First-principles data

MgSn2O3 (space group C2/m), -1% biaxial strain in the (001) plane; rev-vdW-DF2; hole effective mass (harmonic mean over directions): 1.127 m0; E_strained − E_unstrained: 1.757 meV per atom; mean in-plane normal stress in the tension-positive convention: -1.397 GPa
SbAs5S3Se6 (space group No. 8), +3% uniaxial strain along [100]; vdW-DF-cx; computed E_gap: 0.50 eV
Ba2ZnSeO6 (space group No. 225), -1.2% uniaxial strain along [001]; BEEF-vdW; computed E_gap: 0.00 eV
Mg2CdS2Te (space group No. 36), +3% biaxial strain in the (001) plane; PET-OMAD-S+D3(BJ) (machine-learned potential); cell volume per atom: 26.0 A^3/atom